[hybrid DFT (HSE06)] Ba4SrGaAl5 (space group P-6m2), neutral Ba vacancy (14-fold site), 33-atom cell, from the pure elements (remark: doubtful: it includes the strain energy of another functional's geometry): energy of formation = 1.55 eV
[mBEEF] CdAlSbSe(11-20) surface (space group R3m), 15.2 Å film: IP = 5.57 eV
[DFT (PBEsol)] Mg2Sc2Ir4B(101) surface (space group I4/mmm), 14.0 Å film: density of states N(E) averaged over approximately EF ± 0.2 eV = 0.285 states/eV per atom
[vdW-DF-cx] In4AlP4Sb (space group Cm), (11-20) surface, 8.4 Å film: IP = 5.14 eV
[PBEsol+SOC] Ce2Ni2Sn (space group Immm): density of states N(E) averaged over approximately EF ± 0.2 eV = 2.295 states/eV per atom, largest atomic spin magnetic moment = 0.241 Bohr magnetons, largest magnitude of the atomic orbital moment μL = 0.162 Bohr magnetons
[MACE-MPA-0 (machine-learned potential)] La3Y2Bi4Sb (space group Imm2): bulk modulus = 48 GPa
[hybrid DFT (HSE06)] MgTiNi2Bi2 (space group I-42d): density ρ = 8.976 g/cm3, mean distance to the closest neighbouring atom = 2.596 angstrom, unit-cell edge length a = 6.072 angstrom, unit-cell parameter c = 12.19 angstrom, mean separation ⟨d⟩ between titanium and its 4 closest neighbors = 2.563 angstrom
[r2SCAN+SOC] ZrPdIn5 (space group P4/mmm): density of states N(E) averaged over approximately EF ± 0.4 eV = 0.440 states/eV per atom
[DFT (r2SCAN)] CoSn4(110) surface (space group I41/acd), 4.3 Å film: density of states N(E) averaged over approximately EF ± 0.2 eV = 0.591 states/eV per atom
[r2SCAN+SOC] La3Ru2Sn7 (space group P2/m), substitutional Pb impurity at the Sn site (site 3 of 4), 1 in 14 (remark: doubtful: it includes the strain energy of another functional's geometry): energy of substitution = 0.47 eV
[hybrid DFT (HSE06)] LiSrP(11-20) surface (space group P-6m2), 8.5 Å film: IP = 3.16 eV
[DFT (r2SCAN)] MoNiCu(11-20) surface (space group P-6m2), 4.1 Å film: density of states N(E) averaged over approximately EF ± 0.2 eV = 1.250 states/eV per atom
[HSE12s] HfAu5(100) surface (space group C2/m), 8.8 Å film: workfunction = 4.84 eV
[optB88-vdW] GeSi5(010) surface (space group P2/c), 10.9 Å film, hydrogen-capped (remark: doubtful: the cell's symmetry or starting geometry may have kept it from a lower structure): E_vac − E_CBM = 3.68 eV
[r2SCAN+rVV10] L12 MnNi3, substitutional Ge impurity at the Ni site, 1 in 24 (remark: doubtful): net spin magnetic moment per cell = 43.28 Bohr magnetons
[DFT (r2SCAN)] Ag5Cu (space group Cm): unit-cell edge length a = 10.55 angstrom, b-axis lattice constant = 2.897 angstrom, unit-cell parameter c = 6.719 angstrom, density ρ = 10.16 g/cm3, mean distance to the closest neighbouring atom = 2.757 angstrom, β (conventional cell) = 106.5 deg
[rev-vdW-DF2] HfZrAg(110) surface (space group I4mm), 6.8 Å film: density of states N(E) averaged over approximately EF ± 0.2 eV = 1.552 states/eV per atom
[r2SCAN+rVV10] In2Ga4As5Sb (space group Pm), Sn substituting for Ga (site 1 of 4), 1 in 8 (remark: doubtful: it includes the strain energy of another functional's geometry): energy of substitution = 1.01 eV
[mBEEF] MgZn4Se4Te(010) surface (space group Cm), 8.2 Å film (remark: doubtful: it includes the strain energy of another functional's geometry): γ_surf = 0.34 J m-2
[rev-vdW-DF2] SnSi3C2Ge2 (space group Fmm2), neutral Ge antisite on the Sn site, 32-atom cell (remark: doubtful: the cells may differ in a second way, such as a distortion that only some of them made, so their differences needn't come from the stated change): density of states N(E) averaged over approximately EF ± 0.4 eV = 0.208 states/eV per atom
[rMS-RPBEl] Sn2F3Cl (space group P213), neutral vacant Cl site, 24-atom cell: calculated largest spacing between adjacent energy levels near the Fermi level = 2.772 eV, calculated HOMO-LUMO gap = 0.278 eV
[rVV10] MnPtSe4 (space group C2/m) (remark: not the ground state): softest optical mode frequency at q = 0 (negative if unstable) = 72.01 cm⁻¹
[optB86b-vdW] wolframite-type GaTaO4 (space group P2/c) (remark: doubtful: it includes the strain energy of another functional's geometry): heat of formation = -2.64 eV per atom
[v2-sregTM] WVS2Se2 (space group P1): density of states N(E) averaged over approximately EF ± 0.4 eV = 0.525 states/eV per atom
[DFT (r2SCAN)] TlTaF6 (space group R-3m), neutral interstitial Ta, 24-atom cell: largest displacement of a host atom = 0.794 angstrom
[sX-LDA] Al3As2Sb (space group Pmn21): effective mass of electrons = 0.33 m_0
[OFR2] Mn2Sb2O7 (space group Fd-3m), neutral Sb-on-Mn antisite, 44-atom cell (remark: not the ground state): density of states N(E) averaged over approximately EF ± 0.4 eV = 0.052 states/eV per atom, spin polarisation near the Fermi level = -5.50 %, net spin magnetic moment per cell = 34.92 Bohr magnetons, largest atomic spin magnetic moment = 4.565 Bohr magnetons
[HISS] Cs2SrZn2S4(010) surface (space group C2/m), 6.1 Å film: calculated smallest direct gap = 2.035 eV
[hybrid DFT (HSE06)] La3Pd2CuAl3 (space group P-62m), (10-10) surface, 18.8 Å film: workfunction = 2.44 eV
[DFT (r2SCAN)] AuCu4Sn3 (space group Pmm2), substitutional Ag impurity at the Au site, 1 in 4: energy of substitution = 0.38 eV
[BEEF-vdW] Zn2InAl2 (space group I4/mmm): bulk modulus = 52 GPa
[PET-OMat-S (machine-learned potential)] Ru2CoNi2Al5 (space group P4mm), neutral vacant Ni site (14-fold site), 40-atom cell, from the pure elements: energy of formation = 1.54 eV